DFT results

compound  symmetry  system  theory  remark  result
monoclinic Ni2Cu5  C2/m  -1% biaxial strain in the (001) plane  GGA-PBEsol  -  density of states within about 0.2 eV of the Fermi level 0.589 states/eV per atom
monoclinic PtCuAl2  P2/m  -1.5% biaxial strain in the (001) plane  DFT-LDA  -  density of states within about 0.2 eV of the Fermi level 0.332 states/eV per atom; mean Fermi velocity 7.216 10⁵ m/s; energy relative to the unstrained cell 6.232 meV/atom; mean in-plane stress, positive in tension -4.887 GPa
AuTlSe2  I-4m2  +1% biaxial strain in the (001) plane, other dimensions held  GGA-PBEsol  -  density of states within about 0.2 eV of the Fermi level 0.720 states/eV per atom; mean Fermi velocity 4.217 10⁵ m/s; energy relative to the unstrained cell 1.021 meV/atom; mean in-plane stress, positive in tension 0.748 GPa
trigonal PtNiTe2  P-3m1  -0.75% uniaxial strain along [1-100]  GGA-PBEsol  -  density of states within about 0.2 eV of the Fermi level 0.643 states/eV per atom
VMoSe5  I4mm  -  MS2  -  density of states within about 0.2 eV of the Fermi level 0.664 states/eV per atom
FeZnSn8  C222  -  GGA-PBE  -  density of states within about 0.2 eV of the Fermi level 0.532 states/eV per atom; spin polarisation near the Fermi level -14.52 %; largest spin moment on one atom 0.965 μB
tetragonal LiNiP  P4/nmm  -  GGA-PBEsol  -  density of states within about 0.2 eV of the Fermi level 0.689 states/eV per atom
VNF  Cmmm  -  LDA+U  not the ground state  density of states within about 0.2 eV of the Fermi level 0.134 states/eV per atom; spin polarisation near the Fermi level 99.93 %; largest spin moment on one atom 1.520 μB